Simulation summary

Formula & Symmetry & Case & Theory & Remark & Emission peak if radiative (electron capture at charge 0) [eV] \\
\hline
4H-silicon carbide & No. 186 & Y at the Si position (Y$_{Si}$), on the 2a site with 4 C neighbours at a mean 1.88 Å & r2SCAN with HSE06 band edges & such peaks were too low in GaN; this method missed its lab check on levels & 1.81 \\
cubic gallium(III) arsenide & - & Ba at the Ga position (Ba$_{Ga}$) & r2SCAN with HSE06 band edges & such peaks were too low in GaN; this method missed its lab check on levels & 0.37 \\